Within EAM (force field), tetragonal NiAg8 (space group I4/mmm) (shear strain of +2.25% between the [001] and [100] directions) is found to have a strain energy per atom of 1.388 meV/atom and a shear stress τ of 1.193 GPa.